Computed values

formula, system, theory, remark, transition level above valence band of amorphous In2O3 (+4/+3) [eV], transition level above valence band of amorphous In2O3 (+3/+1) [eV], transition level above valence band of amorphous In2O3 (+3/0) [eV]
"missing In atom with 2 H atoms added, near the boundary of amorphous HfO2 on amorphous In2O3", 0.8 Å into the amorphous In2O3 from interface 1, HISS, one site in one model; includes a wider rearrangement of the stack; involves a charge at which the stack's own anions bond to each other; the same calculation in HSE06 missed its lab check, 1.39, 1.61, 1.74